According to MS2, NiAs-type VP (starting from the NiAs-type structure) (remark: doubtful) has a mean Fermi velocity of 2.311 10⁵ m/s.
At the r2SCAN level, Hf2RhNi (space group No. 123) (remark: doubtful) shows a mean Fermi velocity of 4.340 10⁵ m/s.
According to PBEsol, L12 Pt3Pd (remark: doubtful) has a mean Fermi velocity of 2.931 10⁵ m/s.
At the MS2 level, ordered W0.5Mo0.5Rh (space group No. 65) (remark: doubtful) shows a mean Fermi velocity of 6.328 10⁵ m/s.
According to SCAN, CoMo (space group Pm-3m) (remark: not the ground state; doubtful) has a mean Fermi velocity of 5.039 10⁵ m/s.
At the vdW-DF level, TaW2Ru (space group No. 216) (remark: doubtful) shows a mean Fermi velocity of 3.827 10⁵ m/s.
At the HISS level, Ti3Al (space group Pm-3m) (on the lattice of Ti3In) (remark: doubtful) shows a mean Fermi velocity of 3.270 10⁵ m/s.
At the PBEsol level, PtTe3 (space group P4/mmm) (remark: doubtful) shows a mean Fermi velocity of 9.903 10⁵ m/s.
According to HSE06, Pt3Au (space group Cmmm) (remark: doubtful) has a mean Fermi velocity of 5.254 10⁵ m/s.
According to PBEsol, GaSn (space group No. 187) (remark: doubtful) has a mean Fermi velocity of 12.82 10⁵ m/s.
According to r2SCAN, LaLuS2 (space group R3m) (remark: doubtful) has a mean Fermi velocity of 3.718 10⁵ m/s.
At the r2SCAN level, CoW (space group No. 221) (lattice fixed to that of CoFe) (remark: doubtful) shows a mean Fermi velocity of 5.625 10⁵ m/s.